Formula; Space group; Method; Ionization potential [eV]
monoclinic CsGaTe2(010); C2/c, monoclinic; r2SCAN+rVV10; 4.48
triclinic Cs7Cu7O12(O2)2(001); P-1, triclinic; r2SCAN+U; 4.88